{"compound": "Rb₄Li₄Cu₂Ga₂Se₅S₃", "space_group": "No. 5", "method": "DFT-r2SCAN", "theoretical density [g/cm^3]": 3.99, "E_compound − E_competing phases [meV atom⁻¹]": 28, "atomization energy per atom [eV atom⁻¹]": 3.38}
{"compound": "Ti₂ZnO", "space_group": "No. 194", "method": "DFT-r2SCAN", "net magnetization [μB/atom]": 0.0}